Computed values

rock-salt NdSb(100)/hexagonal Ru2B3(10-12) stack / r²SCAN+rVV10 / ideal work of separation (W_sep): 2.38 J/m2 / smallest cross-interface atomic separation: 2.38 Å / contact potential difference Φ(NdSb) − Φ(Ru2B3): -1.05 eV